Relaxed structures from a DFT study of these cases:
- a Si dangling bond (backed by three Si, a model of the Pb1 centre) with Sb in place of the Si near the interface of Si4O5N2 on Si(001)
- a Si dangling bond (backed by three Si, a model of the Pb1 centre) near the interface of Si4O5N2 on Si(001)

They can include metastable forms and reference structures, such as a clean host or a free molecule. Learned potentials proposed many of the starting structures, and made any amorphous part.

A periodic cell (H5N22O54SbSi153), relaxed in r2SCAN:
235
Lattice="11.5491 0 0 0 11.5491 0 -0.5436 -0.5228 28.8671" pbc="T T T"
O 10.856 7.265 0.137
O 3.307 11.326 0.334
O 0.406 11.354 0.312
Si 10.31 11.417 0.5
Si 9.291 3.839 0.562
O 5.196 6.028 0.604
Si 4.642 7.545 0.649
Sb 2.111 7.641 0.634
Si 4.952 11.257 0.625
Si 2.193 3.568 0.672
Si 5.189 3.282 0.823
Si 9.426 7.439 0.996
Si 1.852 11.372 1.14
Si 9.562 1.787 1.81
O 5.567 8.07 1.88
Si 5.487 5.225 2.048
Si 9.555 9.573 1.954
Si 5.488 1.459 2.137
Si 1.819 5.509 2.063
Si 1.844 1.841 2.245
Si 9.383 5.509 2.226
Si 5.545 9.673 2.297
Si 1.835 9.462 2.414
Si 7.587 1.719 3.266
Si 11.354 1.86 3.413
Si 7.402 5.593 3.429
Si 11.408 5.558 3.431
Si 7.628 9.655 3.396
Si 3.669 5.56 3.519
Si 11.34 9.451 3.514
Si 3.705 1.725 3.639
Si 3.706 9.566 3.756
Si 7.503 3.641 4.746
Si 7.505 7.607 4.707
Si 7.589 -0.065 4.825
Si 11.36 7.496 4.816
Si 11.363 11.447 4.784
Si 3.714 3.684 4.926
Si 11.38 3.701 4.864
Si 3.706 7.511 4.883
Si 3.649 11.45 5.062
Si 9.412 7.531 6.141
Si 9.482 -0.105 6.199
Si 1.752 3.682 6.238
Si 5.653 3.666 6.23
Si 9.42 3.697 6.172
Si 1.74 7.533 6.191
Si 5.649 7.554 6.19
Si 5.665 11.427 6.23
Si 1.669 -0.114 6.255
Si 9.423 5.629 7.546
Si 1.711 9.475 7.538
Si 9.448 9.478 7.514
Si 1.727 1.781 7.615
Si 5.634 1.763 7.606
Si 9.46 1.791 7.58
Si 1.748 5.627 7.581
Si 5.655 5.625 7.559
Si 5.623 9.48 7.557
Si 3.683 1.752 8.925
Si 3.702 5.633 8.919
Si 11.358 5.631 8.93
Si 3.652 9.495 8.873
Si 7.543 9.489 8.915
Si 11.361 9.485 8.908
Si 7.543 1.758 8.954
Si 11.37 1.78 8.965
Si 7.538 5.63 8.956
Si -0.171 -0.162 10.316
Si 3.662 -0.169 10.287
Si 7.529 -0.161 10.328
Si -0.171 3.697 10.299
Si 3.688 3.677 10.264
Si 7.526 3.682 10.283
Si -0.17 7.587 10.276
Si 3.664 7.596 10.257
Si 7.536 7.583 10.286
Si 9.441 3.645 11.623
Si 1.775 3.66 11.639
Si 5.601 3.686 11.634
Si 9.467 7.608 11.634
Si 5.586 7.661 11.614
Si 1.767 -0.171 11.691
Si 5.567 -0.16 11.666
Si 9.461 -0.155 11.689
Si 1.751 7.561 11.658
Si 9.484 5.615 12.847
Si 5.54 5.697 12.852
Si 5.566 1.758 13.021
Si 1.758 5.588 12.966
Si 1.749 1.756 13.063
Si 9.446 1.761 13.061
Si 1.807 9.463 13.084
Si 5.618 9.524 13.116
Si 9.453 9.495 13.081
Si 7.519 5.775 14.047
Si -0.211 5.438 14.253
Si 3.696 5.674 14.313
Si -0.181 1.709 14.445
Si 7.483 1.724 14.386
Si 3.676 1.813 14.441
Si -0.148 9.421 14.405
Si 3.715 9.461 14.532
Si 7.559 9.626 14.52
Si 7.329 3.858 15.29
Si -0.122 7.364 15.531
Si 7.531 7.55 15.594
Si -0.182 -0.236 15.815
Si 3.738 -0.099 15.822
Si -0.262 3.612 15.841
Si 3.612 3.808 15.752
Si 3.734 7.474 15.877
Si 7.623 -0.014 16.064
Si 9.067 3.856 16.752
Si 5.624 4.445 16.804
Si 9.489 7.084 16.776
Si 5.779 6.799 16.948
Si 1.685 6.878 16.933
Si 1.75 0.174 17.032
H 1.733 1.673 17.047
Si 1.704 4.37 17.072
Si 5.582 -0.041 17.318
N 9.286 5.428 17.41
Si 9.683 -0.042 17.484
O 8.305 2.76 17.788
O 1.367 7.844 18.232
O 5.362 10.108 18.213
N 5.653 1.341 18.441
O 6.041 3.954 18.352
N 9.776 7.63 18.418
O 10.242 1.112 18.544
O 6.278 6.976 18.507
O 9.478 10.23 18.467
Si 6.902 2.6 18.616
O 1.984 3.706 18.556
Si 9.699 6.001 18.947
Si 1.844 -0.059 19.367
Si 9.388 8.931 19.426
O 11.131 5.433 19.456
N 3.56 -0.108 19.623
O 3.414 8.661 19.567
Si 4.426 9.934 19.556
Si 1.805 8.369 19.691
Si 4.54 1.315 19.804
Si 7.133 7.058 19.884
Si 10.868 1.316 20.047
N 1.046 1.482 19.959
Si 1.922 3.033 20.036
N 7.798 8.66 20.013
O 7.401 2.322 20.122
N 8.478 5.916 20.119
N 1.184 9.985 20.06
N 3.483 2.52 20.58
O 1.352 7.095 20.68
O 7.558 -0.302 20.802
Si 0.44 5.695 20.816
O 10.37 9.02 20.769
O 5.412 9.7 20.816
O 10.609 -0.01 20.928
O 10.146 2.498 20.899
H 6.138 6.831 20.933
O 1.319 4.288 20.978
Si 7.017 9.743 21.066
Si 7.048 1.182 21.243
Si -0.101 10.185 21.19
N 5.367 1.154 21.358
Si 9.004 5.641 21.726
N 10.738 5.868 22.021
H 2.898 0.519 22.099
Si 3.877 1.61 22.084
O 8.616 4.152 22.224
Si 9.252 2.671 22.266
O 8.002 1.643 22.464
O 8.085 6.691 22.549
O 7.319 9.275 22.601
O 0.549 10.349 22.679
Si 7.222 7.819 23.308
O 5.632 7.438 23.358
O 10.181 2.458 23.563
O 3.937 2.053 23.654
H 1.193 4.667 23.738
Si 10.952 6.161 23.709
O 10.814 7.747 24.064
Si 1.016 10.882 24.167
H 7.047 4.391 24.298
N 0.847 5.441 24.291
O 3.222 8.114 24.34
O 2.525 -0.078 24.38
O 9.633 5.54 24.445
O 0.062 0.553 24.607
Si 4.702 7.528 24.68
Si 3.582 1.041 24.922
Si 10.499 1.668 24.934
N 7.831 7.753 24.908
N 7.085 4.955 25.136
N 0.881 9.489 25.149
Si 8.364 6.084 25.298
Si 10.905 8.754 25.341
O 4.925 0.283 25.416
O 4.582 6.041 25.361
O 9.79 9.918 25.421
O 9.219 0.927 25.597
Si 2.193 8.494 25.557
N 5.381 8.639 25.806
Si 1.327 5.532 25.947
O 11.033 2.77 25.976
Si 7.065 8.841 26.021
N 7.279 10.564 26.023
O 3.025 1.941 26.146
Si 5.713 5.144 26.142
O 1.784 7.06 26.187
Si 8.909 11.022 26.239
O 2.456 4.458 26.387
Si 5.94 -0.065 26.651
O 10.855 7.906 26.711
O 2.96 9.319 26.708
N 5.082 3.676 26.785
N 8.841 6.141 26.924
Si 3.39 3.286 27.016
N -0.022 5.245 26.988
Si 4.481 9.106 27.178
O 6.502 1.316 27.294
Si -0.404 3.607 27.346
O 6.276 6.032 27.389
Si 10.428 6.497 27.4
O 7.458 8.381 27.536
O 9.243 11.013 27.83
Si 6.069 2.764 27.923
Si 7.603 6.791 27.929
N 5.099 10.562 27.876
O 0.708 2.848 28.226
O 4.521 7.912 28.249
O 9.859 3.57 28.288
O 7.409 3.467 28.495
N 3.182 3 28.734

A periodic cell (H5N22O54SbSi153), relaxed in r2SCAN:
235
Lattice="11.5491 0 0 0 11.5491 0 -0.5436 -0.5228 28.8671" pbc="T T T"
O 11.157 7.348 0.146
O 3.295 11.309 0.341
O 0.393 11.372 0.281
Si 5.977 7.51 0.382
Si 10.297 11.448 0.487
Si 9.289 3.866 0.556
O 5.304 6.031 0.578
Sb 1.902 7.565 0.59
Si 4.942 11.231 0.629
Si 2.193 3.544 0.653
Si 5.191 3.296 0.821
Si 9.626 7.515 0.983
Si 1.832 11.36 1.121
Si 9.55 1.812 1.805
O 5.599 8.031 1.904
Si 5.479 5.247 2.036
Si 9.572 9.619 1.974
Si 5.481 1.454 2.116
Si 1.781 5.463 2.077
Si 1.834 1.825 2.234
Si 9.41 5.564 2.194
Si 5.518 9.629 2.283
Si 1.746 9.431 2.375
Si 7.576 1.724 3.256
Si 11.344 1.866 3.407
Si 7.417 5.612 3.404
Si 7.611 9.659 3.387
Si 11.383 5.548 3.465
Si 3.67 5.586 3.495
Si 3.699 1.72 3.618
Si 11.307 9.48 3.562
Si 3.664 9.516 3.697
Si 7.509 3.656 4.724
Si 7.503 7.614 4.699
Si 7.585 -0.061 4.814
Si 11.358 -0.076 4.807
Si 11.345 7.501 4.829
Si 3.697 3.689 4.896
Si 11.371 3.688 4.88
Si 3.685 7.507 4.885
Si 3.623 11.421 5.011
Si 9.396 7.532 6.149
Si 9.467 -0.098 6.205
Si 1.752 3.682 6.236
Si 5.644 3.677 6.199
Si 9.406 3.693 6.176
Si 1.726 7.532 6.2
Si 5.642 7.557 6.179
Si 5.644 11.413 6.196
Si 1.673 -0.112 6.256
Si 5.643 5.625 7.547
Si 9.413 5.626 7.548
Si 1.705 9.477 7.54
Si 5.613 9.481 7.548
Si 9.439 9.481 7.516
Si 1.73 1.782 7.616
Si 5.615 1.762 7.571
Si 9.447 1.793 7.587
Si 1.74 5.623 7.584
Si 3.683 1.754 8.923
Si 7.519 1.754 8.941
Si 3.696 5.632 8.917
Si 11.349 5.628 8.932
Si 3.647 9.495 8.872
Si 7.531 9.49 8.912
Si 11.353 9.486 8.909
Si 11.366 1.778 8.961
Si 7.524 5.628 8.952
Si -0.177 -0.161 10.317
Si 3.658 -0.168 10.286
Si 7.515 -0.161 10.324
Si -0.177 3.693 10.301
Si 3.684 3.677 10.265
Si 7.511 3.678 10.277
Si -0.178 7.586 10.276
Si 3.657 7.596 10.256
Si 7.525 7.582 10.283
Si 9.43 3.64 11.619
Si 1.769 3.657 11.641
Si 5.593 3.685 11.638
Si 9.457 7.605 11.632
Si 5.578 7.659 11.615
Si 1.762 -0.171 11.691
Si 5.559 -0.162 11.67
Si 9.45 -0.155 11.685
Si 1.744 7.559 11.658
Si 9.475 5.611 12.845
Si 5.533 5.695 12.855
Si 5.558 1.756 13.025
Si 1.752 5.586 12.967
Si 1.744 1.754 13.065
Si 9.438 1.759 13.062
Si 1.8 9.461 13.084
Si 5.61 9.521 13.118
Si 9.444 9.494 13.079
Si 7.512 5.773 14.049
Si -0.219 5.436 14.254
Si 3.688 5.671 14.316
Si -0.188 1.706 14.446
Si 7.475 1.721 14.39
Si 3.67 1.809 14.447
Si -0.156 9.418 14.404
Si 3.708 9.458 14.535
Si 7.552 9.623 14.522
Si 7.323 3.856 15.293
Si -0.13 7.361 15.534
Si 7.525 7.546 15.598
Si -0.188 -0.24 15.817
Si 3.731 -0.104 15.829
Si -0.269 3.61 15.842
Si 3.605 3.806 15.756
Si 3.728 7.471 15.881
Si 7.615 -0.019 16.068
Si 9.06 3.853 16.756
Si 5.617 4.442 16.807
Si 9.483 7.08 16.784
Si 1.679 6.877 16.938
Si 1.743 0.169 17.038
H 1.725 1.668 17.05
Si 5.774 6.796 16.955
Si 1.697 4.369 17.076
Si 5.575 -0.049 17.328
N 9.281 5.423 17.417
Si 9.677 -0.047 17.485
O 8.297 2.755 17.789
O 1.368 7.841 18.24
O 5.356 10.104 18.228
N 5.645 1.338 18.445
O 6.035 3.95 18.354
N 9.768 7.626 18.424
O 10.238 1.11 18.541
O 6.272 6.972 18.514
O 9.47 10.226 18.468
Si 6.895 2.595 18.619
O 1.975 3.705 18.562
Si 9.691 5.997 18.955
Si 1.84 -0.062 19.375
Si 9.38 8.928 19.431
O 11.122 5.431 19.466
N 3.555 -0.112 19.634
O 3.409 8.658 19.586
Si 4.424 9.93 19.575
Si 1.799 8.366 19.702
Si 4.534 1.313 19.81
Si 7.125 7.055 19.894
Si 10.862 1.316 20.045
N 1.04 1.48 19.962
Si 1.916 3.032 20.042
N 7.791 8.657 20.02
O 7.396 2.319 20.123
N 8.469 5.91 20.125
N 1.177 9.983 20.065
N 3.478 2.52 20.584
O 1.341 7.092 20.689
O 7.553 -0.305 20.808
Si 0.43 5.691 20.828
O 10.363 9.02 20.773
O 5.412 9.697 20.834
O 10.599 -0.01 20.925
O 10.136 2.501 20.892
H 6.131 6.827 20.942
O 1.312 4.285 20.985
Si 7.019 9.738 21.084
Si 7.044 1.179 21.247
Si -0.11 10.187 21.193
N 5.363 1.153 21.362
Si 8.997 5.64 21.734
N 10.728 5.859 22.034
H 2.893 0.524 22.104
Si 3.874 1.612 22.091
O 8.612 4.152 22.241
Si 9.248 2.67 22.264
O 7.998 1.644 22.465
O 8.097 6.698 22.56
O 7.348 9.277 22.615
O 0.538 10.361 22.681
Si 7.245 7.823 23.335
O 5.648 7.474 23.364
O 10.184 2.451 23.554
O 3.943 2.051 23.661
H 1.196 4.696 23.713
Si 10.94 6.177 23.718
O 10.813 7.776 24.024
Si 1.012 10.888 24.168
H 7.194 4.344 24.288
N 0.845 5.457 24.282
O 3.232 8.12 24.345
O 2.518 -0.071 24.377
O 9.653 5.58 24.521
O 0.056 0.554 24.62
Si 4.707 7.515 24.68
Si 3.578 1.04 24.928
Si 10.485 1.665 24.93
N 7.838 7.746 24.938
N 7.128 4.924 25.112
N 0.883 9.493 25.146
O 4.578 5.988 25.267
Si 10.899 8.768 25.311
O 4.906 0.269 25.433
Si 8.363 6.088 25.385
O 9.787 9.931 25.413
O 9.198 0.929 25.582
Si 2.197 8.498 25.556
Si 1.337 5.534 25.93
N 5.379 8.581 25.858
O 11.01 2.775 25.969
N 7.259 10.558 26.012
O 3.017 1.943 26.148
Si 5.723 5.114 26.057
Si 7.066 8.827 26.053
O 1.782 7.063 26.185
Si 8.886 11.023 26.227
O 2.46 4.458 26.369
Si 5.923 -0.086 26.664
O 10.853 7.899 26.67
O 2.957 9.308 26.72
N 5.09 3.67 26.762
Si 3.397 3.293 27.004
N -0.011 5.246 26.982
N 8.819 6.153 27.032
O 6.298 6.081 27.227
Si 4.465 9.055 27.22
O 6.478 1.298 27.314
Si -0.402 3.605 27.336
Si 10.429 6.5 27.37
O 7.526 8.436 27.551
O 9.223 11.034 27.821
Si 6.07 2.766 27.914
N 5.094 10.527 27.89
Si 7.539 6.864 28.106
O 0.717 2.838 28.201
O 9.881 3.581 28.303
O 4.387 7.893 28.343
O 7.417 3.473 28.472
N 3.185 3.018 28.727

A periodic cell (H5N22O54SbSi153, charge +2), relaxed in HSE06:
235
Lattice="11.5491 0 0 0 11.5491 0 -0.5436 -0.5228 28.8671" pbc="T T T"
Si 5.635 7.443 0.053
O 11.13 7.343 0.164
O 0.431 11.338 0.289
O 3.344 11.244 0.38
Si 10.346 11.454 0.511
Si 9.323 3.859 0.556
Si 4.988 11.288 0.63
Si 2.162 3.523 0.683
Sb 1.835 7.49 0.661
O 4.841 6.306 0.817
Si 5.149 3.364 0.859
Si 9.656 7.531 1.099
O 6.486 8.246 1.147
Si 1.866 11.316 1.135
Si 9.593 1.808 1.817
Si 5.808 9.544 2.047
Si 9.658 9.646 2.037
Si 5.498 1.506 2.124
Si 5.364 5.308 2.109
Si 1.733 5.397 2.141
Si 1.858 1.781 2.243
Si 9.399 5.531 2.214
Si 1.801 9.382 2.386
Si 7.604 1.713 3.253
Si 11.375 1.829 3.426
Si 7.382 5.625 3.396
Si 7.692 9.621 3.431
Si 11.357 5.507 3.521
Si 3.867 9.277 3.489
Si 3.718 1.636 3.629
Si 3.597 5.475 3.601
Si 11.389 9.441 3.613
Si 7.496 3.642 4.714
Si 7.525 7.585 4.735
Si 7.61 -0.075 4.819
Si 11.399 11.44 4.827
Si 11.366 3.637 4.912
Si 3.706 7.429 4.906
Si 11.364 7.462 4.865
Si 3.725 11.228 4.871
Si 3.689 3.57 4.954
Si 5.654 3.632 6.214
Si 9.394 3.662 6.181
Si 1.747 7.49 6.218
Si 5.658 7.51 6.202
Si 9.416 7.495 6.177
Si 1.772 11.34 6.184
Si 5.665 11.353 6.178
Si 9.496 11.414 6.207
Si 1.745 3.62 6.269
Si 1.725 9.436 7.543
Si 9.449 9.452 7.526
Si 1.772 1.686 7.583
Si 5.624 1.703 7.561
Si 9.451 1.753 7.584
Si 1.762 5.576 7.594
Si 5.658 5.579 7.562
Si 9.426 5.585 7.562
Si 5.63 9.442 7.555
Si -0.156 1.716 8.93
Si 3.699 1.712 8.92
Si 7.527 1.702 8.936
Si 3.712 5.595 8.928
Si 11.367 5.59 8.933
Si 3.662 9.461 8.875
Si 7.543 9.453 8.92
Si 11.368 9.454 8.906
Si 7.538 5.588 8.961
Si -0.152 3.639 10.274
Si 3.696 3.637 10.261
Si 7.52 3.631 10.268
Si 7.535 7.545 10.285
Si -0.166 7.552 10.27
Si 3.669 7.563 10.257
Si 3.668 11.346 10.287
Si 7.522 11.35 10.329
Si -0.171 11.351 10.315
Si 1.779 3.624 11.631
Si 5.604 3.648 11.629
Si 9.448 3.597 11.593
Si 5.587 7.631 11.613
Si 9.469 7.577 11.625
Si 1.767 -0.199 11.686
Si 5.566 -0.193 11.67
Si 9.458 -0.187 11.682
Si 1.753 7.531 11.653
Si 9.486 5.574 12.819
Si 5.537 5.662 12.839
Si 5.564 1.729 13.018
Si 9.443 1.731 13.05
Si 1.756 5.558 12.955
Si 1.747 1.728 13.058
Si 1.803 9.434 13.078
Si 5.615 9.493 13.115
Si 9.447 9.464 13.074
Si 7.52 5.745 14.022
Si -0.216 5.414 14.238
Si 3.695 5.644 14.299
Si -0.187 1.69 14.434
Si 7.48 1.701 14.377
Si 3.674 1.789 14.434
Si -0.154 9.397 14.396
Si 3.71 9.435 14.525
Si 7.554 9.601 14.514
Si 7.325 3.839 15.277
Si -0.134 7.339 15.522
Si 7.524 7.515 15.571
Si 3.605 3.786 15.739
Si -0.192 -0.253 15.8
Si 3.728 -0.121 15.812
Si -0.275 3.599 15.825
Si 3.73 7.444 15.857
Si 7.61 -0.033 16.054
Si 9.055 3.844 16.748
Si 5.616 4.428 16.785
Si 9.472 7.058 16.767
Si 5.773 6.777 16.935
Si 1.683 6.853 16.912
Si 1.738 0.184 17.006
H 1.723 1.685 16.992
Si 1.692 4.357 17.047
Si 5.563 -0.052 17.316
N 9.269 5.41 17.421
Si 9.668 -0.049 17.463
O 8.284 2.74 17.768
O 1.381 7.805 18.224
O 5.337 10.11 18.223
O 6.026 3.936 18.332
N 5.633 1.334 18.43
N 9.729 7.626 18.405
O 9.452 10.229 18.449
O 10.228 1.108 18.518
O 1.949 3.719 18.545
O 6.264 6.974 18.497
Si 6.885 2.586 18.598
Si 9.662 6.007 18.951
Si 1.825 -0.046 19.34
Si 9.362 8.937 19.409
O 11.084 5.445 19.483
N 3.535 -0.099 19.622
O 3.393 8.668 19.582
Si 4.399 9.943 19.56
Si 1.787 8.366 19.674
Si 4.518 1.322 19.785
N 1.024 1.491 19.939
Si 7.107 7.079 19.874
Si 10.848 1.32 20.018
Si 1.895 3.045 20.017
N 7.777 8.674 20.019
N 1.162 9.989 20.017
O 7.388 2.31 20.104
N 8.448 5.943 20.137
N 3.458 2.533 20.558
O 1.318 7.109 20.685
O 10.353 9.029 20.747
O 7.53 -0.302 20.843
Si 0.416 5.707 20.817
O 5.382 9.708 20.823
O 10.587 -0.006 20.896
O 10.124 2.489 20.892
H 6.123 6.863 20.942
O 1.296 4.302 20.972
Si 6.983 9.746 21.067
Si -0.117 10.197 21.141
Si 7.019 1.191 21.235
N 5.34 1.176 21.342
Si 8.979 5.646 21.726
N 10.711 5.878 22.044
H 2.876 0.553 22.102
Si 3.854 1.643 22.055
Si 9.223 2.672 22.244
O 8.611 4.161 22.229
O 7.965 1.665 22.46
O 8.084 6.667 22.627
O 7.265 9.254 22.61
O 0.546 10.394 22.63
Si 7.201 7.811 23.316
O 5.623 7.388 23.423
O 3.927 2.096 23.632
O 10.131 2.474 23.564
H 1.251 4.812 23.684
Si 10.914 6.186 23.715
O 10.732 7.77 24.073
Si 0.996 10.928 24.107
N 0.827 5.496 24.295
O 3.219 8.112 24.341
O 2.488 -0.01 24.378
O 9.628 5.575 24.548
O 0.023 0.566 24.588
Si 4.699 7.589 24.718
Si 3.569 1.094 24.889
Si 10.488 1.698 24.919
H 7.205 4.21 24.861
N 7.788 7.801 24.95
N 0.848 9.514 25.07
Si 10.882 8.802 25.309
O 4.901 0.318 25.401
N 7.094 5.067 25.385
Si 8.383 6.197 25.362
Si 2.155 8.542 25.509
O 9.755 9.943 25.454
O 4.612 6.179 25.578
O 9.231 0.977 25.651
N 5.359 8.721 25.829
O 11.05 2.806 25.949
Si 1.341 5.586 25.927
Si 7.039 8.934 26.028
N 7.269 10.64 26.037
O 3.077 2.012 26.139
O 1.781 7.119 26.197
Si 5.688 5.224 26.289
Si 8.908 11.071 26.267
O 2.474 4.522 26.383
Si 5.909 -0.007 26.635
O 2.896 9.473 26.595
O 10.888 7.958 26.7
N 5.074 3.788 26.909
Si 3.367 3.338 27.038
N -0.002 5.274 26.98
N 8.867 6.265 27.011
Si 4.375 9.221 27.129
O 6.432 1.378 27.301
Si -0.403 3.623 27.322
Si 10.501 6.549 27.379
O 7.433 8.49 27.56
O 6.207 6.22 27.804
N 5.071 10.604 27.86
O 9.23 11.02 27.86
Si 6.055 2.796 27.999
Si 7.795 7.006 28.08
O 0.682 2.863 28.229
O 9.84 3.628 28.24
O 4.161 7.95 28.153
O 7.405 3.491 28.536
N 3.152 3.048 28.747

A periodic cell (H5N22O54SbSi153, charge +1, net moment 1 μB), relaxed in HSE06:
235
Lattice="11.5491 0 0 0 11.5491 0 -0.5436 -0.5228 28.8671" pbc="T T T"
Si 5.638 7.409 0.044
O 10.976 7.306 0.167
O 0.418 11.346 0.312
O 3.327 11.259 0.368
Si 10.332 11.44 0.529
Si 9.306 3.859 0.566
Si 4.968 11.262 0.627
Si 2.154 3.56 0.708
O 4.97 6.16 0.735
Sb 2.171 7.553 0.712
Si 5.137 3.314 0.868
Si 9.581 7.513 1.083
O 6.418 8.212 1.188
Si 1.859 11.319 1.153
Si 9.584 1.804 1.825
Si 9.627 9.626 2.035
Si 5.487 1.465 2.137
Si 5.388 5.256 2.113
Si 1.759 5.471 2.116
Si 5.755 9.529 2.059
Si 1.855 1.795 2.248
Si 9.382 5.528 2.226
Si 1.818 9.388 2.399
Si 7.596 1.706 3.262
Si 11.373 1.834 3.432
Si 7.381 5.597 3.417
Si 7.664 9.625 3.422
Si 11.375 5.522 3.487
Si 3.84 9.334 3.536
Si 3.711 1.643 3.645
Si 3.6 5.483 3.583
Si 11.384 9.445 3.588
Si 7.495 3.628 4.734
Si 7.515 7.582 4.729
Si 7.6 -0.081 4.826
Si 11.36 7.469 4.849
Si 11.392 11.435 4.821
Si 11.371 3.658 4.896
Si 3.706 7.44 4.895
Si 3.731 11.256 4.919
Si 3.705 3.59 4.952
Si 5.655 3.631 6.232
Si 9.405 3.663 6.181
Si 1.745 7.496 6.206
Si 5.651 7.516 6.2
Si 9.415 7.5 6.166
Si 1.759 11.351 6.193
Si 5.671 11.374 6.206
Si 9.494 11.416 6.206
Si 1.75 3.63 6.257
Si 1.722 9.438 7.539
Si 9.448 9.452 7.522
Si 1.767 1.7 7.583
Si 5.633 1.715 7.588
Si 9.454 1.756 7.585
Si 1.761 5.584 7.587
Si 5.658 5.587 7.564
Si 9.425 5.592 7.556
Si 5.63 9.446 7.558
Si -0.157 1.723 8.933
Si 3.694 1.718 8.923
Si 7.537 1.714 8.95
Si 3.709 5.601 8.925
Si 11.366 5.595 8.929
Si 3.66 9.465 8.874
Si 7.544 9.457 8.921
Si 11.367 9.456 8.904
Si 7.54 5.596 8.961
Si -0.155 3.647 10.275
Si 3.694 3.643 10.261
Si 7.524 3.643 10.275
Si -0.166 7.556 10.269
Si 3.667 7.568 10.257
Si 7.537 7.551 10.287
Si 3.666 11.35 10.287
Si -0.17 11.355 10.313
Si 7.526 11.354 10.331
Si 1.778 3.631 11.632
Si 9.451 3.607 11.599
Si 5.604 3.655 11.629
Si 5.587 7.636 11.613
Si 9.471 7.582 11.627
Si 1.767 -0.196 11.687
Si 5.567 -0.188 11.668
Si 9.461 -0.183 11.684
Si 1.752 7.536 11.653
Si 9.489 5.581 12.825
Si 5.538 5.667 12.841
Si 5.564 1.734 13.017
Si 1.757 5.563 12.956
Si 1.747 1.733 13.057
Si 9.445 1.736 13.051
Si 1.803 9.439 13.079
Si 5.616 9.498 13.115
Si 9.45 9.469 13.076
Si 7.521 5.749 14.024
Si -0.214 5.42 14.241
Si 3.695 5.65 14.3
Si -0.185 1.695 14.436
Si 7.482 1.705 14.377
Si 3.673 1.794 14.432
Si -0.153 9.401 14.399
Si 3.711 9.439 14.526
Si 7.556 9.606 14.515
Si 7.327 3.843 15.278
Si -0.131 7.343 15.525
Si 7.527 7.52 15.572
Si 3.606 3.79 15.74
Si -0.191 -0.248 15.803
Si 3.728 -0.116 15.811
Si -0.272 3.602 15.828
Si 3.732 7.449 15.859
Si 7.611 -0.028 16.056
Si 9.057 3.847 16.748
Si 5.617 4.43 16.785
Si 9.476 7.061 16.767
Si 5.776 6.78 16.934
Si 1.685 6.855 16.915
Si 1.739 0.186 17.009
H 1.724 1.686 16.999
Si 1.694 4.36 17.05
Si 5.563 -0.047 17.314
N 9.275 5.413 17.421
Si 9.669 -0.045 17.467
O 8.285 2.745 17.77
O 1.38 7.808 18.227
O 5.336 10.113 18.217
O 6.026 3.939 18.332
N 5.632 1.337 18.431
N 9.736 7.629 18.406
O 9.458 10.23 18.45
O 10.226 1.11 18.526
O 1.953 3.718 18.547
O 6.271 6.976 18.494
Si 6.885 2.589 18.599
Si 9.669 6.008 18.951
Si 1.825 -0.046 19.343
Si 9.367 8.938 19.41
O 11.091 5.449 19.484
N 3.537 -0.098 19.619
O 3.395 8.669 19.577
Si 4.399 9.945 19.554
Si 1.789 8.367 19.677
Si 4.518 1.324 19.788
N 1.024 1.491 19.942
Si 7.113 7.077 19.873
Si 10.849 1.318 20.026
Si 1.895 3.046 20.021
N 7.78 8.676 20.015
N 1.165 9.989 20.022
O 7.388 2.312 20.104
N 8.454 5.942 20.133
N 3.458 2.532 20.561
O 1.323 7.109 20.686
O 10.357 9.027 20.748
O 7.531 -0.299 20.836
Si 0.417 5.709 20.825
O 5.384 9.711 20.815
O 10.589 -0.01 20.898
O 10.128 2.484 20.904
H 6.122 6.862 20.932
O 1.296 4.301 20.973
Si 6.985 9.748 21.064
Si 7.021 1.193 21.235
Si -0.113 10.195 21.15
N 5.342 1.177 21.343
Si 8.982 5.649 21.728
N 10.713 5.883 22.046
H 2.884 0.542 22.099
Si 3.855 1.638 22.061
O 8.611 4.16 22.22
Si 9.226 2.673 22.257
O 7.966 1.664 22.46
O 8.069 6.676 22.598
O 7.26 9.257 22.602
O 0.549 10.39 22.636
Si 7.188 7.811 23.306
O 5.609 7.389 23.396
O 3.92 2.093 23.633
O 10.126 2.476 23.58
H 1.225 4.779 23.716
Si 10.909 6.18 23.727
O 10.733 7.761 24.093
Si 0.991 10.922 24.121
N 0.816 5.486 24.31
O 3.205 8.108 24.332
O 2.483 -0.01 24.38
O 9.599 5.563 24.508
O 0.018 0.566 24.583
Si 4.69 7.587 24.701
H 7.168 4.22 24.811
Si 3.562 1.095 24.9
Si 10.489 1.699 24.938
N 7.781 7.799 24.928
N 0.843 9.511 25.081
Si 8.371 6.188 25.349
Si 10.879 8.791 25.339
O 4.897 0.322 25.402
N 7.075 5.063 25.36
Si 2.152 8.534 25.514
O 9.753 9.939 25.464
O 4.604 6.174 25.552
O 9.233 0.972 25.661
N 5.358 8.736 25.786
O -0.49 2.8 25.965
Si 1.318 5.582 25.953
Si 7.037 8.936 26.006
N 7.268 10.645 26.028
O 3.066 2.016 26.14
O 1.773 7.114 26.195
Si 5.678 5.225 26.283
Si 8.906 11.067 26.281
O 2.457 4.518 26.398
Si 5.908 -0.006 26.638
O 2.904 9.463 26.592
O 10.884 7.955 26.723
N 5.063 3.786 26.907
N -0.028 5.275 26.99
N 8.854 6.267 26.978
Si 3.357 3.338 27.054
Si 4.392 9.214 27.109
O 6.434 1.381 27.294
Si -0.417 3.63 27.341
Si 10.482 6.553 27.427
O 7.416 8.488 27.536
O 6.202 6.217 27.751
N 5.069 10.599 27.854
O 9.221 11.016 27.872
Si 6.04 2.793 28.003
Si 7.773 6.994 28.046
O 4.217 7.924 28.099
O 9.807 3.599 28.228
O 0.666 2.881 28.258
O 7.38 3.494 28.556
N 3.143 3.029 28.756
